According to r²SCAN+rVV10, the (111) surface of Ba2In2Se5 in Pbca has a surface energy γ of 0.57 J m-2.

According to r2SCAN, the (101) face of NbPdSi (niobium palladium silicide) in Pnma has a surface energy γ of 2.35 J m-2.

At the r2SCAN level, the (20-1) C<sub>3</sub>O<sub>2</sub>Zr<sub>8</sub> surface in C2/m shows a surface energy γ of 1.89 J m-2.

At the r2SCAN level, the (11-1) AlCu<sub>2</sub>InS<sub>2</sub>Se<sub>2</sub> surface in C2 shows a surface energy γ of 0.48 J m-2.

At the r2SCAN level, the (11-20) face of Co<sub>4</sub>Ga<sub>3</sub>Ge (cobalt gallium germanide) in R3 shows a surface energy γ of 1.72 J m-2.

At the r2SCAN level, the (110) face of Al<sub>11</sub>Se<sub>16</sub> (aluminum selenide) in P-4m2 shows a surface energy γ of 0.24 J m-2.

At the r2SCAN level, the (211) face of SrCdGa<sub>4</sub>O<sub>8</sub> (strontium cadmium gallium oxide) in Imm2 shows a surface energy γ of 1.19 J m-2.

At the r2SCAN level, the (112) face of WCoB (tungsten cobalt boride) in Pnma (non-spin-polarized) shows a surface energy γ of 3.49 J m-2.

At the r²SCAN+rVV10 level, the (310) face of AcVO<sub>4</sub> (actinium vanadium oxide) in I4<sub>1</sub>/amd shows a surface energy γ of 0.77 J m-2.

According to r²SCAN+rVV10, the (041) face of NbTe<sub>5</sub> (niobium telluride) in Cmcm has a surface energy γ of 0.20 J m-2.

At the r2SCAN level, the (010) face of Hf<sub>3</sub>Cu<sub>4</sub>Ga<sub>4</sub> intermetallic in Immm shows a surface energy γ of 1.80 J m-2.

According to r²SCAN+rVV10, the (001) surface of AgCuZnSiTe4 in I-4 has a surface energy γ of 0.46 J m-2.

At the r2SCAN level, the (011) face of CaAu<sub>10</sub>Al<sub>2</sub> intermetallic in Fmmm shows a surface energy γ of 0.85 J m-2.

At the r2SCAN level, the (105) surface of Zr3GeO8 in I-42m shows a surface energy γ of 1.57 J m-2.

At the r2SCAN level, the (101) face of CaAg<sub>10</sub>Al<sub>2</sub> intermetallic in Immm shows a surface energy γ of 0.98 J m-2.

According to r²SCAN+rVV10, the (0001) surface of RbIrS2 in R-3m (remark: may be polar) has a surface energy γ of 1.33 J m-2.